At the DD-PBE0 on HSE06 geometries level, Ir_Zr in monoclinic ZrO₂ (charge +3, spin 2, about C1 symmetry, nucleus: Zr with 7 O at 2.04 to 2.26 Å, 3.23 Å from the atom with the most spin) (remark: hardly checked against measurements for such a metal; the isotropic part lacks core polarization) shows an axial ⁹¹Zr hyperfine coupling b (A∥ = a + 2b) of -0.87 MHz.